First-principles data

Bi2MnGeS6 (R3) was studied in r²SCAN + SOC, where its Mn orbital magnetic moment (spin quantization axis along [−0.31 1 0.03]) equals 0.002 Bohr magnetons and its Mn orbital magnetic moment (spin quantization axis along [1 0.72 −0.12]) equals 0.002 Bohr magnetons.
A V_Hf center in BaHfN2 (P4/nmm, no. 129) was studied in r²SCAN with HSE06 band edges, where its number of unpaired spins in charge state 0 equals 2.